Simulation summary

According to PET-OMAD-S (machine-learned potential), titanium dioxide (TiO₂) (P3₂21, No. 154) has a lowest ω_opt(Γ) (< 0 if imaginary) of 32.38 1/cm.
At the rigid-ion Morse (force field) level, tin dioxide (SnO₂) (P4₂/nmc, No. 137) (pressure: 2 GPa) shows a lowest ω_opt(Γ) (< 0 if imaginary) of 40.06 1/cm.